First-principles data

| compound | space group | case | method | effective mass of electrons [m0] |
|---|---|---|---|---|
| MoSeTe | - | 2D slab, under an in-plane biaxial strain of +1.2% | LDA | 0.51 |
| SrPbHf2O6 | Pmm2 | - | WC | 0.67 |
| ordered Ge0.5Si0.5O2 | P2_1/c | -1% [001] uniaxial strain | PBE | 0.34 |
| Ag3PS4 | Pmn2_1 | (001) biaxial strain, ε = +2.4% | LDA | 0.22 |